HSE06 predicts that an O vacancy with added 2 H near the interface of amorphous Al2O3 on amorphous InGaZn4O7 (1.0 Å into the amorphous InGaZn4O7 from interface 1) (remark: one site in one model; not checked against measurements) has an E_b relative to 2 free H atoms (positive if bound), at fixed charge q = +1 of 3.35 eV and an E_b relative to 2 free H atoms (positive if bound), at fixed charge q = 0 of 4.17 eV. r2SCAN predicts that an O vacancy with added 2 H near the interface of amorphous Al2O3 on amorphous InGaZnO4 (2.0 Å into the amorphous Al2O3 from interface 2) (remark: one site in one model; a lower structure may be missing; not checked against measurements) has an E_b relative to 2 free H atoms (positive if bound), at fixed charge q = +2 of 4.89 eV.